1. Bi₂CdO₂Se₂ [P4₂/nmc]: r2SCAN+rVV10 net magnetization 0.00 Bohr magnetons per atom